Computed values

crystal  case  method  remark  intensity-weighted average harmonic wavenumber [cm-1]
α-quartz SiO2(0001) with 9.7 geminal silanols per nm²  band of the O-H stretch of hydrogen-bonded OH bonded to Si (the lower in wavenumber of 2 such; 4 modes per cell) at the reacting site before the step O-H* + HfCl4 → O-HfCl3* + HCl, 1.4 nm² cell  rev-vdW-DF2  such values missed their lab check in r2SCAN+rVV10  3258